{"compound": "CuRh₃", "space_group": "P4/mmm", "method": "LDA", "calculated Eg [eV]": 0.0}
{"compound": "TiAuAg2", "space_group": "I4/mmm", "system": "on the lattice of ScAuAg2", "method": "HSE06", "calculated Eg [eV]": 0.0}